DFT results

[r2SCAN] HfZr2SiC4 (P3m1), (11-20)-plane biaxial strain: +0.75% (remark: without LO-TO splitting): top optical phonon = 757 cm⁻¹